{"formula": "monoclinic InAl3As3Sb", "sg": "Pm", "case": "tin substitutional on aluminum (next to 4 As), sublattice concentration 1/12", "xc": "r2SCAN+D3(BJ)-ATM", "substitutional energy [eV]": 1.84}
{"formula": "cubic Fe7GaN2", "sg": "Fm-3m", "case": "sulfur substitutional on nitrogen, sublattice concentration 1/8", "xc": "DFT (PBEsol)", "substitutional energy [eV]": 1.82}
{"formula": "orthorhombic BaIrIn4", "sg": "Pmma", "case": "gallium substitutional on indium (next to 2 Ir), sublattice concentration 1/16", "xc": "DFT (PBEsol)", "substitutional energy [eV]": -0.42}
{"formula": "VMnCoSi", "sg": "F-43m", "case": "Ti substituting for V, 1 in 8", "xc": "DFT (PBEsol)", "substitutional energy [eV]": -0.69}
{"formula": "trigonal Li2ThAs2", "sg": "P-3m1", "case": "tellurium substitutional on arsenic, sublattice concentration 1/18", "xc": "r2SCAN meta-GGA", "remark": "doubtful", "substitutional energy [eV]": 0.23}
{"formula": "monoclinic La4IrO7", "sg": "C2/m", "case": "barium substitutional on lanthanum (8-fold site), sublattice concentration 1/12", "xc": "vdW-DF-cx", "remark": "doubtful: it includes the strain energy of another functional's geometry", "substitutional energy [eV]": 2.73}
{"formula": "monoclinic Sc6PTe3Se2", "sg": "C2/m", "case": "yttrium substitutional on scandium (site 2 of 2), sublattice concentration 1/18", "xc": "DFT (PBEsol)", "substitutional energy [eV]": -0.23}
{"formula": "trigonal In3Cu2Co2Sb3", "sg": "P3m1", "case": "gallium substitutional on cobalt (next to 1 Cu, 1 In and 6 Sb), sublattice concentration 1/6", "xc": "DFT (PBEsol)", "remark": "doubtful", "substitutional energy [eV]": 0.45}
{"formula": "trigonal Zr6VSb2", "sg": "P31m", "case": "silicon substitutional on antimony, sublattice concentration 1/6", "xc": "r2SCAN meta-GGA", "substitutional energy [eV]": 0.29}
{"formula": "hexagonal K4MgCdSn2", "sg": "P-6m2", "case": "strontium substitutional on potassium (next to 4 K, 3 Mg and 4 Sn), sublattice concentration 1/16", "xc": "PET-OMat-S (machine-learned potential)", "substitutional energy [eV]": -0.48}
{"formula": "Bi2OS2", "sg": "Ibam", "case": "Mg substituting for Bi, 1 in 12", "xc": "HSE06 hybrid DFT", "remark": "doubtful: it includes the strain energy of another functional's geometry", "substitutional energy [eV]": -1.01}
{"formula": "monoclinic Zr2S3Te", "sg": "C2/m", "case": "bromine substitutional on sulfur (site 2 of 3), sublattice concentration 1/18", "xc": "rVV10", "substitutional energy [eV]": 0.09}